DFT results

gamma-TiAl [P4/mmm] | PBE | density 3.83 g/cm³ | energy above competing phases -26 meV/atom | cohesive energy 4.76 eV/atom | states at Fermi level 0.90 per eV per atom [expt.: TiAl (L1_0, P4/mmm): cohesive energy = 4.51 eV per atom; TiAl (γ, P4/mmm): density = 3.7 g/cm³]
Li2SrO2 [P-3m1] | r2SCAN | density 3.71 g/cm³ | energy above competing phases 71 meV/atom | cohesive energy 4.43 eV/atom
ZrAu3 [Pmmn] | r2SCAN | density 15.51 g/cm³ | energy above competing phases -19 meV/atom | cohesive energy 4.54 eV/atom | states at Fermi level 0.49 per eV per atom
anosovite-type Ta3N5 | r²SCAN+rVV10 | density 10.00 g/cm³ | energy above competing phases -71 meV/atom | cohesive energy 7.44 eV/atom [expt.: density = 9.85 g/cm³]
CaAuSb [P63/mmc] | PBE | density 7.59 g/cm³ | energy above competing phases -128 meV/atom | cohesive energy 3.36 eV/atom | states at Fermi level 0.07 per eV per atom
Ru2CsSb2 [#139] | r²SCAN+rVV10 | density 6.99 g/cm³ | cohesive energy 4.16 eV/atom | states at Fermi level 0.658 per eV per atom
C11H9O10 [R-3] | r2SCAN | density 1.29 g/cm³ | energy above competing phases 104 meV/atom | cohesive energy 5.18 eV/atom
12R-AlLiK2F6 | r2SCAN | density 3.04 g/cm³ | energy above competing phases -29 meV/atom | cohesive energy 4.70 eV/atom [expt.: AlLiK2F6 (high-temperature form, P3m1): density = 2.996 g/cm³ (single crystal, directly measured density)]